formula & space group & system & method & calculated band gap [eV] \\
\hline
intermetallic LaTiRh$_{2}$Zn & I-4m2 & cell parameters taken from LaTiPt$_{2}$Zn & DFT-HSE06 & 0.00 \\
intermetallic TiCoPdGa & I-4m2 & 4 GPa & DFT (LDA) & 0.00 \\
cesium magnesium cadmium arsenide (CsMg$_{2}$Cd$_{2}$As$_{3}$) & Pmmm & cell parameters taken from CsMg$_{2}$Zn$_{2}$As$_{3}$ & DFT-PBEsol & 0.41 \\
calcium indium antimonide (CaIn$_{4}$Sb$_{2}$) & R-3m & - & DFT-HSE06 & 0.00 \\